Simulation summary

formula	space group	theory	second-order elastic constant C33 [GPa]	second-order elastic constant C44 [GPa]	Voigt-Reuss-Hill Poisson ratio ν_VRH
V3Te2	I4/mmm	DFT (LDA)	69.11	10.46	0.303